Simulation summary

PET-OMat-S (machine-learned potential) run on VMnFeGa intermetallic in F-43m finished: shear modulus (VRH average) = 94.95 GPa, E_VRH = 244.7 GPa, elastic stiffness constant C11 = 283.1 GPa, elastic stiffness constant C12 = 147.8 GPa, elastic stiffness constant C44 = 119.2 GPa, polycrystalline Poisson's ratio ν (Hill average) = 0.289
HSEsol run on rubidium lanthanum yttrium telluride Rb2LaYTe4 in P2/m (remark: doubtful) finished: effective mass of electrons = 0.49 m0
r2SCAN run on RhCo2Ni intermetallic in Pmm2, biaxially strained by +1.5% in the (001) plane, cell otherwise fixed finished: density of states N(E) averaged over approximately EF ± 0.2 eV = 0.666 states/eV per atom, average vF = 3.728 10⁵ m/s, spin polarization around the Fermi energy = -51.51 %, largest local spin magnetic moment μ_spin = 2.030 μ_B
PBEsol run on Ni3Fe intermetallic in Pmmn, -3% biaxial strain parallel to (001) (remark: doubtful: the average over energy may be far from the value at the Fermi level itself, and can even change the other way) finished: density of states N(E) averaged over approximately EF ± 0.2 eV = 0.781 states/eV per atom
rev-vdW-DF2 run on PdS2Br6 in P-1 (remark: doubtful) finished: effective mass of electrons = 1.50 m0
PBEsol run on Ga2PAs in P-3m1, constrained to the Al2PAs lattice finished: density of states N(E) averaged over approximately EF ± 0.4 eV = 0.354 states/eV per atom
r2SCAN run on CuIn2S4 in I-4 (remark: doubtful: it includes the strain energy of another functional's geometry) finished: formation enthalpy = -0.54 eV per atom
HSE06 run on lithium pertechnetate in Cmcm, constrained to the LiMnO4 lattice finished: calculated band-gap energy = 4.52 eV
PBEsol run on Au5In2Sn2 in P-3m1, at 2 GPa finished: cell volume per atom = 20.8 Å³/atom
BEEF-vdW run on vanadium platinum carbide V5PtC2 in Immm finished: formation enthalpy = -0.43 eV per atom
LDA run on ruthenium iron aluminum carbide RuFe2AlC in P4/mmm, ↑↑ spin arrangement finished: calculated band-gap energy = 0.00 eV
HSE06 run on Co6PtNi2 intermetallic in P-3m1 (remark: doubtful: the run may have ended in a false, metastable or unconverged electronic or spin state) finished: density of states N(E) averaged over approximately EF ± 0.2 eV = 0.458 states/eV per atom, spin polarization around the Fermi energy = -49.99 %, largest local spin magnetic moment μ_spin = 2.179 μ_B
r2SCAN run on α-nickel molybdate, +2.4% biaxial strain parallel to (100) finished: cell volume per atom = 12.4 Å³/atom
rVV10 run on C7H6N4Te in P-1 (remark: doubtful) finished: directionally averaged hole effective mass (harmonic mean) = 2.696 m0
r2SCAN run on ZnPbGe4N2 in P-6m2 finished: density of states N(E) averaged over approximately EF ± 0.2 eV = 0.365 states/eV per atom
HSE06 run on Al6N5As in R3 finished: elastic stiffness constant C33 = 314.2 GPa, elastic stiffness constant C44 = 86.89 GPa, polycrystalline Poisson's ratio ν (Hill average) = 0.257, Vickers hardness HV from an empirical formula = 14.90 GPa, longitudinal wave speed cL in a polycrystal = 9.211 km/s, shear sound speed (polycrystalline) = 5.266 km/s